{"compound": "orthorhombic intermetallic Fe2CoAu", "space_group": "No. 47", "method": "EAM (force field)", "remark": "doubtful: it relaxed to a cell whose proportions differ from the given one's by over 8%", "bulk modulus [GPa]": 147}
{"compound": "trigonal aluminum indium gallium antimonide AlInGa2Sb4", "space_group": "No. 156", "system": "(1,1) superlattice", "method": "MACE-MPA-0 (machine-learned potential)", "bulk modulus [GPa]": 47}
{"compound": "tetragonal hafnium scandium nitride HfScN2", "space_group": "No. 123", "system": "(3,3) superlattice", "method": "SevenNet-l3i5 (machine-learned potential)", "bulk modulus [GPa]": 226}
{"compound": "monoclinic Fe2PSSb2", "space_group": "No. 6", "method": "PET-OMat-S (machine-learned potential)", "bulk modulus [GPa]": 108}